Computed values

## SnPAsO6 (space group P312)
HISS results
calculated energy gap: 4.5 eV

## orthorhombic GaB3N2P2 (space group #44)
vdW-DF-cx results
remark: doubtful: it includes the strain energy of another functional's geometry
formation energy: -0.1 eV atom⁻¹